Computed values

TASK predicts that FrAu2CuS2 (C2/m) has an effective mass of electrons of 0.37 m0.
DFT-r2SCAN predicts that Mg₂Zn₃S₄Se (No. 160) has an effective mass of electrons of 0.21 m0.
r²SCAN+rVV10 predicts that BeHgZn₂S₄ (No. 160) has an effective mass of electrons of 0.21 m0.
TASK predicts that Zn₂HgSbI₃ (No. 6) has an effective mass of electrons of 0.19 m0.
DFT-PBEsol predicts that RbLiHgTe (No. 216) has an effective mass of electrons of 0.34 m0.
DFT-r2SCAN predicts that Mg4SnGeO8 (P3m1) has an effective mass of electrons of 0.39 m0.
MVS predicts that CaMg₅N₂Bi₂ (No. 139) has an effective mass of electrons of 0.18 m0.
DFT (LDA) predicts that RbNaCdTe₂ (No. 119) has an effective mass of electrons of 0.13 m0.
DFT-r2SCAN predicts that CsSnAlF₆ (No. 1) (remark: doubtful) has an effective mass of electrons of 0.94 m0.
DFT-HSE06 predicts that K₂TeSOF₄ (No. 8) has an effective mass of electrons of 0.93 m0.
DFT-PBEsol predicts that Ag₂ZnSiTe₄ (No. 82) has an effective mass of electrons of 0.07 m0.
DFT-r2SCAN gives Li2InAlSe4 (I-4) an effective mass of electrons of 0.30 m0.
vdW-DF-cx predicts that Sc₂In₃N₅ (No. 44) has an effective mass of electrons of 0.26 m0.
mBJ gives AgZnAsO₄ (No. 82) an effective mass of electrons of 0.48 m0.
DFT (LDA) gives GaSBr (Pmn21) an effective mass of electrons of 0.27 m0.
DFT-PBEsol gives LiLa₂AgO₂Se₂ (No. 115) an effective mass of electrons of 0.29 m0.
r²SCAN+D4 gives BaSiF₆ (No. 225) an effective mass of electrons of 0.63 m0.
DFT-r2SCAN gives Ba4Hf3O10 (I4/mmm) an effective mass of electrons of 0.52 m0.
BEEF-vdW predicts that RbKSb₂F₈ (No. 5) has an effective mass of electrons of 1.62 m0.
DFT-r2SCAN gives LiK₂AgO₂ (No. 139) an effective mass of electrons of 1.11 m0.
DFT (LDA) predicts that MgZn₃Hg₂S₅Se (No. 8) has an effective mass of electrons of 0.09 m0.
BEEF-vdW gives Al2GaP3Ge3S3 (P31m) an effective mass of electrons of 0.48 m0.
DFT-PBEsol predicts that MgZn₂CdTeSSe₂ (No. 6) has an effective mass of electrons of 0.11 m0.
DFT-PBEsol gives Sr₂Al₂O₅ (No. 12) an effective mass of electrons of 0.37 m0.